Simulation summary

gaseous Pt(acac)2, name: bis(acetylacetonato)platinum by PBE0-D3(BJ)//ωB97X-D3(BJ) (remark: not checked against measurements) -> vertical ionization energy 7.35 eV, IP_ad 7.15 eV, adiabatic electron affinity (AEA) 0.16 eV, VDE (anion) 0.39 eV
gaseous SnHF, name: fluorohydridotin by r2SCAN-D4//ωB97X-D3(BJ) (remark: not checked against measurements) -> vertical ionization energy 9.37 eV, IP_ad 9.22 eV, vertical electron affinity 1.18 eV, adiabatic electron affinity (AEA) 1.28 eV, VDE (anion) 1.32 eV